DFT results

* SrInSn [No. 186]: HSE06 bulk modulus 34 GPa
* ScAl2N3 [No. 156], pressurized to 12 GPa: HSE12 computed minimum direct energy gap 4.681 eV
* MnCo2Sn3 [No. 65], +1% (100) biaxial strain: PET-OMat-S (machine-learned potential) min. optical phonon freq. at Γ (imag. as negative) 74.02 cm^-1
* Ba2AgAuSb2 [No. 7]: PBEsol volume per atom 30.4 Å3/atom
* ordered Cs0.25K0.75Cl [No. 65]: PBEsol average electron effective mass 0.43 m0
* KCuO [No. 139], -1.5% (001) biaxial strain: r²SCAN+D3(BJ) E(ε) − E(0) 2.455 meV/atom, mean biaxial stress (tension positive) -1.417 GPa
* VHfTaO6 [No. 102]: r²SCAN formation energy per atom -3.20 eV atom⁻¹
* BaSrAlTaO6 [No. 216]: PBEsol (remark: doubtful: the cell and its end members may not have kept one structure) mixing enthalpy with respect to Fm-3m Sr2AlTaO6 and Fm-3m Ba2AlTaO6 6.435 meV/atom
* Pb2In2O5 [No. 123]: r²SCAN formation energy per atom -1.31 eV atom⁻¹
* CsKS [No. 166]: HSE06 formation energy per atom -1.09 eV atom⁻¹
* Ba2AuN [No. 166]: HLE16 orientationally averaged electronic relative permittivity εr,∞ 6.926, long-wavelength index of refraction (isotropic average) 2.632
* Sc2PN [No. 123], pressurized to 4.5 GPa: HSE06 volume per atom 14.7 Å3/atom
* ordered Ti2Mo0.5W0.5Al3 [No. 12], uniaxial [010] strain of -0.8%: r²SCAN+SOC density of states within about 0.4 eV of the Fermi energy 0.596 states/eV per atom, E(ε) − E(0) 0.463 meV/atom, axial stress under uniaxial loading (tensile positive) -1.098 GPa
* Na2CdSTe [P3m1], +2.25% shear strain between [1-100] and [0001]: PBEsol (remark: without LO-TO splitting) top zone-centre optical mode 252 cm^-1
* ordered W0.5Mo0.5Se1.75S0.25 [No. 1]: GFN1-xTB (tight binding) (remark: doubtful: it relaxed to a cell whose proportions differ from the given one's by over 8%) ω_max(Γ) of the simulation cell 369.8 cm^-1, mixing enthalpy with respect to Cm WMoSe4 and Cm WMoS4 -10.40 meV/atom
* ZrMoS4 [Cm]: GFN1-xTB (tight binding) (remark: doubtful: it relaxed to a cell whose proportions differ from the given one's by over 8%; without LO-TO splitting) top zone-centre optical mode 342 cm^-1
* SbAl2B2As5 [R3m]: MACE-MPA-0 (machine-learned potential) (remark: without LO-TO splitting) top zone-centre optical mode 432 cm^-1
* Al6AsPS4 [No. 12]: PBEsol min. optical phonon freq. at Γ (imag. as negative) 92.02 cm^-1
* ZrWFe2 [No. 123]: PBEsol min. optical phonon freq. at Γ (imag. as negative) 105.2 cm^-1
* L12 TiNi3 [No. 221]: MEAM (force field) longitudinal wave velocity of the polycrystalline aggregate 5.781 km s⁻¹, aggregate shear-wave velocity VS 3.067 km s⁻¹, Debye temperature from elastic constants 450.5 K
* Sr4PbTe5 [No. 87]: rev-vdW-DF2 (remark: doubtful: it includes the strain energy of another functional's geometry) formation energy per atom -1.50 eV atom⁻¹
* VFe3 [Pm-3m], -0.5% uniaxial strain along [111]: r²SCAN (remark: doubtful) computed E_gap 0.00 eV
* BaGeF4 [No. 38]: PBEsol formation energy per atom -2.95 eV atom⁻¹
* ordered SnSi1.5Ge0.5C2 [No. 156], uniaxial [11-20] strain of +0.5%: r²SCAN volume per atom 14.5 Å3/atom